## B in-diffusion at Si/Ti-terminated TiSi(210), axes b < c < a, 1.0 B atoms/nm², from its most stable site on the surface to that up to 2.15 Å deep
RPBE on rescaled rev-vdW-DF2 geometries results
remark: not checked against measurements; the saddle leads to a state with a displaced host atom; not the effective barrier, as the route passes a lower minimum that would trap the atom
energy of the saddle point relative to the starting site (without zero-point energy): 0.51 eV